Simulation summary

At the PBEsol level, Ca3Ga2O6 in P21/c shows a calculated band gap of 3.13 eV.